Simulation summary

Within transition-state theory on ωB97M-V//r²SCAN+rVV10, tetrakis(dimethylamido)hafnium adsorbed on methylated amorphous SiO2 (a model of SiOCH), with 2.8 Si-CH3 and 1.4 OH per nm² (1.45 nm² cell) (remark: not checked against measurements; one patch of a glass that a learned potential made; the slab may have a lower form) is found to have an Arrhenius activation energy of molecular desorption at 250 °C of 1.21 eV, a common logarithm of k_des in s⁻¹ for the molecularly adsorbed species leaving intact at 150 °C of 7.8, a common logarithm of k_des in s⁻¹ for the molecularly adsorbed species leaving intact at 250 °C of 10.6 and a common logarithm of k_des in s⁻¹ for the molecularly adsorbed species leaving intact at 350 °C of 12.5. Within transition-state theory on r²SCAN+rVV10, tris(acetylacetonato)ruthenium adsorbed on a full inhibitor layer of acetic acid (bound by AcOH + NH2* → C2H3O2* + NH3; 4.3 per nm²), less one molecule per cell, on amorphous Si3N4 with surface densities of 4.3 NH2 and 4.3 NH per nm² (surface cell area 1.16 nm²) (remark: not checked against measurements; one patch of a glass that a learned potential made; the slab has a lower form; with estimated vibrations) is found to have an Arrhenius activation energy of molecular desorption at 250 °C of 1.06 eV, a log10 of the desorption prefactor of the molecularly adsorbed species in s⁻¹ at 250 °C of 19.3, a common logarithm of k_des in s⁻¹ for the molecularly adsorbed species leaving intact at 150 °C of 6.6, a common logarithm of k_des in s⁻¹ for the molecularly adsorbed species leaving intact at 250 °C of 9.0 and a common logarithm of k_des in s⁻¹ for the molecularly adsorbed species leaving intact at 350 °C of 10.6. Within transition-state theory on HSE06-D3(BJ)//r²SCAN+rVV10, MoOCl4 adsorbed on a full inhibitor layer of aniline (bound by aniline + OH* → C6H6N* + H2O; 4.5 per nm²), less one molecule per cell, on non-crystalline Al2O3 with 7.2 surface OH groups per square nanometer (surface cell area 1.11 nm²) (remark: not checked against measurements; one patch of a glass that a learned potential made; the slab has a lower form; with estimated vibrations) is found to have an Arrhenius activation energy of molecular desorption at 400 °C of 1.39 eV, a common logarithm of k_des in s⁻¹ for the molecularly adsorbed species leaving intact at 250 °C of 4.1, a common logarithm of k_des in s⁻¹ for the molecularly adsorbed species leaving intact at 400 °C of 7.1 and a common logarithm of k_des in s⁻¹ for the molecularly adsorbed species leaving intact at 550 °C of 9.0. Within transition-state theory on optB88-vdW//r²SCAN+rVV10, tricarbonyl(trimethylenemethane)ruthenium adsorbed on a full inhibitor layer of (dimethylamino)trimethylsilane (bound by SiMe3(NMe2) → SiC5H14N* + ½ H2; 1.8 per nm²), less one molecule per cell, on bare Pt(111) slab (surface cell area 1.67 nm²) (remark: not checked against measurements; with estimated vibrations) is found to have an Arrhenius activation energy of molecular desorption at 250 °C of 3.52 eV, a common logarithm of k_des in s⁻¹ for the molecularly adsorbed species leaving intact at 150 °C of -23.1, a common logarithm of k_des in s⁻¹ for the molecularly adsorbed species leaving intact at 250 °C of -15.0 and a common logarithm of k_des in s⁻¹ for the molecularly adsorbed species leaving intact at 350 °C of -9.6. Within transition-state theory on r²SCAN+rVV10, HfCl4 adsorbed on a full inhibitor layer of pyridine (bound by pyridine → C5H4N* + H*; 3.8 per nm²) on clean (001) surface of C54-TiSi2 (surface cell area 1.57 nm²) (remark: not checked against measurements; the slab has a lower form; with estimated vibrations) is found to have an Arrhenius activation energy of molecular desorption at 250 °C of 0.52 eV, a log10 of the desorption prefactor of the molecularly adsorbed species in s⁻¹ at 250 °C of 17.6, a common logarithm of k_des in s⁻¹ for the molecularly adsorbed species leaving intact at 150 °C of 11.4 and a common logarithm of k_des in s⁻¹ for the molecularly adsorbed species leaving intact at 250 °C of 12.6. Within transition-state theory on r²SCAN+rVV10, tetrakis(dimethylamido)hafnium adsorbed on a full inhibitor layer of pyridine (bound by pyridine → C5H4N* + ½ H2; 4.7 per nm²), less one molecule per cell, on bare Cu(111) (1.48 nm² cell) (remark: not checked against measurements; with estimated vibrations) is found to have an Arrhenius activation energy of molecular desorption at 250 °C of 0.87 eV, a log10 of the desorption prefactor of the molecularly adsorbed species in s⁻¹ at 250 °C of 19.1, a common logarithm of k_des in s⁻¹ for the molecularly adsorbed species leaving intact at 150 °C of 8.7, a common logarithm of k_des in s⁻¹ for the molecularly adsorbed species leaving intact at 250 °C of 10.7 and a common logarithm of k_des in s⁻¹ for the molecularly adsorbed species leaving intact at 350 °C of 12.0. Dichlorobis(cyclopentadienyl)hafnium adsorbed on OH-terminated a-MoO3 (4.1 OH/nm²) as a model for molybdenum native oxide (surface cell area 1.46 nm²) was studied in transition-state theory on optB88-vdW//r²SCAN+rVV10 (remark: not checked against measurements; one patch of a glass that a learned potential made), where its Arrhenius activation energy of molecular desorption at 250 °C equals 1.07 eV, its common logarithm of k_des in s⁻¹ for the molecularly adsorbed species leaving intact at 150 °C equals 5.6, its common logarithm of k_des in s⁻¹ for the molecularly adsorbed species leaving intact at 250 °C equals 8.0, its common logarithm of k_des in s⁻¹ for the molecularly adsorbed species leaving intact at 350 °C equals 9.7 and its common logarithm of k_des in s⁻¹ for the molecularly adsorbed species leaving intact at 450 °C equals 10.8. Within transition-state theory on r²SCAN+rVV10, tricarbonyl(trimethylenemethane)ruthenium adsorbed on a full inhibitor layer of pyrrole (bound by pyrrole → C4H4N* + ½ H2; 3.9 per nm²), less one molecule per cell, on bare TiN(100) slab (surface cell area 1.78 nm²) (remark: not checked against measurements; the inhibitors move aside, over an unknown barrier; with estimated vibrations) is found to have an Arrhenius activation energy of molecular desorption at 250 °C of 1.16 eV, a log10 of the desorption prefactor of the molecularly adsorbed species in s⁻¹ at 250 °C of 17.5, a common logarithm of k_des in s⁻¹ for the molecularly adsorbed species leaving intact at 150 °C of 3.7, a common logarithm of k_des in s⁻¹ for the molecularly adsorbed species leaving intact at 250 °C of 6.3 and a common logarithm of k_des in s⁻¹ for the molecularly adsorbed species leaving intact at 350 °C of 8.1. Within transition-state theory on optB88-vdW//r²SCAN+rVV10, dicarbonyl(methylcyclopentadienyl)(nitrosyl)molybdenum adsorbed on bare Mo(110) slab (surface cell area 1.12 nm²) (remark: not checked against measurements; the adsorbed molecule has a nearly broken bond) is found to have an Arrhenius activation energy of molecular desorption at 250 °C of 6.00 eV, a common logarithm of k_des in s⁻¹ for the molecularly adsorbed species leaving intact at 150 °C of -50.0, a common logarithm of k_des in s⁻¹ for the molecularly adsorbed species leaving intact at 250 °C of -36.3, a common logarithm of k_des in s⁻¹ for the molecularly adsorbed species leaving intact at 350 °C of -27.0 and a common logarithm of k_des in s⁻¹ for the molecularly adsorbed species leaving intact at 450 °C of -20.4. Within transition-state theory on r²SCAN+rVV10, isopropoxodimethylaluminium adsorbed on a full inhibitor layer of bis(dimethylamino)dimethylsilane (bound by SiMe2(NMe2)2 → SiC4H12N* + C2H6N*; 1.3 per nm²), less one molecule per cell, on bare W(110) slab (surface cell area 1.48 nm²) (remark: not checked against measurements; with estimated vibrations) is found to have an Arrhenius activation energy of molecular desorption at 250 °C of 2.74 eV, a log10 of the desorption prefactor of the molecularly adsorbed species in s⁻¹ at 250 °C of 19.9, a common logarithm of k_des in s⁻¹ for the molecularly adsorbed species leaving intact at 150 °C of -12.8, a common logarithm of k_des in s⁻¹ for the molecularly adsorbed species leaving intact at 250 °C of -6.5 and a common logarithm of k_des in s⁻¹ for the molecularly adsorbed species leaving intact at 350 °C of -2.3. Within transition-state theory on HSE06-D3(BJ)//r²SCAN+rVV10, tetrakis(tert-butoxo)hafnium adsorbed on amorphous HfO2 with 6.7 OH per nm² (2.39 nm² cell) (remark: not checked against measurements; one patch of a glass that a learned potential made) is found to have an Arrhenius activation energy of molecular desorption at 250 °C of 2.40 eV, a common logarithm of k_des in s⁻¹ for the molecularly adsorbed species leaving intact at 150 °C of -3.2, a common logarithm of k_des in s⁻¹ for the molecularly adsorbed species leaving intact at 250 °C of 2.3, a common logarithm of k_des in s⁻¹ for the molecularly adsorbed species leaving intact at 350 °C of 6.0 and a common logarithm of k_des in s⁻¹ for the molecularly adsorbed species leaving intact at 450 °C of 8.6. Bis(cyclopentadienyl)dihydridomolybdenum adsorbed on bare Ru(0001) slab (surface cell area 1.01 nm²) was studied in transition-state theory on r²SCAN+rVV10 (remark: crowded by its periodic images; the adsorbed molecule has a nearly broken bond), where its Arrhenius activation energy of molecular desorption at 250 °C equals 4.38 eV, its log10 of the desorption prefactor of the molecularly adsorbed species in s⁻¹ at 250 °C equals 18.1, its common logarithm of k_des in s⁻¹ for the molecularly adsorbed species leaving intact at 150 °C equals -34.1, its common logarithm of k_des in s⁻¹ for the molecularly adsorbed species leaving intact at 250 °C equals -24.1, its common logarithm of k_des in s⁻¹ for the molecularly adsorbed species leaving intact at 350 °C equals -17.4 and its common logarithm of k_des in s⁻¹ for the molecularly adsorbed species leaving intact at 450 °C equals -12.5.